formula  symmetry  system  functional  result
IrNbGe  #62  compare: structure  LDA against the same structure relaxed again  total energy in the local density approximation minus that of the lower structure in the attempt's report 35 meV/atom
Ga2SnTe  I-42d  -  r2SCAN+rVV10  ρ_calc 5.42 g/cc; E_hull (compound itself excluded from the hull) 41 meV/atom; crystal binding energy relative to isolated atoms 3.15 eV atom⁻¹
VTc2Si  Fm-3m  -  phonons alone in r2SCAN, at 300 K  r2SCAN electron mean free path at 300 K, including any spin-orbit correction 9.7 nm; phonon contribution to the electrical resistivity at 300 K at the r2SCAN level, with any spin-orbit coupling (SOC) correction included 11.77 μΩ-cm
Fe2AlO5B  #55  -  r2SCAN+U  computed minimum direct energy gap 2.40 eV